Calculated properties

formula	space group	case	theory	result
La2AlTe	P4/mmm	at the lattice parameters of La2GaTe	r2SCAN meta-GGA	nearest-neighbor distance averaged over all atoms 3.202 Å; mean bond length between the Al site and its 6 nearest neighbours 3.205 Å
CsRb2At3	P-3m1	+1% biaxial strain in the (0001) plane, other dimensions held	r2SCAN meta-GGA	nearest-neighbor distance averaged over all atoms 3.854 Å; minimum first-shell coordination distance d_min of Cs 3.974 Å; longest Cs–neighbour distance in the first coordination sphere 3.974 Å
AcCuTeO6	P312	under +1.2% shear between [11-20] and [0001]	HSE06 hybrid DFT	nearest-neighbor distance averaged over all atoms 1.990 Å; minimum first-shell coordination distance d_min of O 1.917 Å; longest O–neighbour distance in the first coordination sphere 1.984 Å
In5NP2As2	R3m	biaxially strained by -2.4% in the (0001) plane, cell otherwise fixed	r2SCAN meta-GGA	nearest-neighbor distance averaged over all atoms 2.428 Å; minimum first-shell coordination distance d_min of As 2.546 Å; longest As–neighbour distance in the first coordination sphere 2.596 Å
FeTiF6	P-1	at the lattice parameters of MnTiF6	DFT (PBEsol)	nearest-neighbor distance averaged over all atoms 1.900 Å; mean bond length between the Fe site and its 6 nearest neighbours 2.006 Å
TiNb5W2Al4	I4mm	under +1.2% shear between [110] and [001]	r2SCAN meta-GGA	nearest-neighbor distance averaged over all atoms 2.777 Å; minimum first-shell coordination distance d_min of Ti 2.780 Å; longest Ti–neighbour distance in the first coordination sphere 3.354 Å
CaCu4In	F-43m	+1.5% uniaxial strain along [001], other dimensions held	r2SCAN meta-GGA	nearest-neighbor distance averaged over all atoms 2.672 Å; minimum first-shell coordination distance d_min of Cu 2.517 Å; longest Cu–neighbour distance in the first coordination sphere 2.571 Å
Hg4CdS5	R3m	on the lattice of Hg4ZnS5	r2SCAN meta-GGA	nearest-neighbor distance averaged over all atoms 2.515 Å; mean bond length between the Cd site and its 4 nearest neighbours 2.507 Å
SrRu2GeAs	I4mm	+3% biaxial strain in the (001) plane, other dimensions held	r2SCAN meta-GGA	nearest-neighbor distance averaged over all atoms 2.648 Å; minimum first-shell coordination distance d_min of As 2.450 Å; longest As–neighbour distance in the first coordination sphere 2.450 Å
Co2PtNi	I4/mmm	-3% biaxial strain in the (100) plane, other dimensions held	r2SCAN meta-GGA	nearest-neighbor distance averaged over all atoms 2.502 Å; minimum first-shell coordination distance d_min of Ni 2.502 Å; longest Ni–neighbour distance in the first coordination sphere 2.556 Å
MgNi2Al	P4/mmm	at the lattice parameters of MgPt2Al	r2SCAN meta-GGA	nearest-neighbor distance averaged over all atoms 2.620 Å; mean bond length between the Ni site and its 13 nearest neighbours 2.796 Å
WCu5	P-62m	at the lattice parameters of WRu5	r2SCAN meta-GGA	nearest-neighbor distance averaged over all atoms 2.658 Å; mean bond length between the Cu site and its 12 nearest neighbours 2.699 Å
TiNb2Cr	P4/mmm	at the lattice parameters of TiV2Cr	r2SCAN meta-GGA	nearest-neighbor distance averaged over all atoms 2.580 Å; mean bond length between the Nb site and its 13 nearest neighbours 2.740 Å
MgBr2	I-42d	at the lattice parameters of MgCl2	DFT (PBEsol)	nearest-neighbor distance averaged over all atoms 2.497 Å; mean bond length between the Br site and its 2 nearest neighbours 2.497 Å
SrIn2PbCl6	R3	at the lattice parameters of CaIn2PbCl6	r2SCAN meta-GGA	nearest-neighbor distance averaged over all atoms 2.906 Å; mean bond length between the Sr site and its 6 nearest neighbours 2.855 Å
Sn3Cu2In	P-6m2	at the lattice parameters of Ag3Cu2In	r2SCAN meta-GGA	nearest-neighbor distance averaged over all atoms 2.655 Å; mean bond length between the Sn site and its 12 nearest neighbours 2.953 Å